HfTaCSi [R3m]; GGA-PBEsol; density of states N(E) averaged over approximately EF ± 0.2 eV: 0.579 states/eV per atom; mean Fermi speed: 4.416 10⁵ m/s
ZrCrS2 [Pmm2]; GGA-PBE (remark: not the ground state); ρ_calc: 5.351 g/cm^3; mean distance to the closest neighbouring atom: 2.530 Å; a-axis length: 3.334 Å; lattice parameter b: 3.365 Å; c-axis lattice parameter: 5.735 Å; ⟨d⟩ from the Cr site to its 6 NNs: 2.507 Å
Ag2ZnPbS4 [I-42m], +1.2% biaxial strain in the (100) plane; GGA-PBE; cell volume per atom: 24.5 Å^3/atom
rhombohedral potassium metaniobate, +1% biaxial strain in the (0001) plane; GGA-PBE; E_strained − E_unstrained: 1.836 meV/atom; mean biaxial stress (tension positive): 2.309 GPa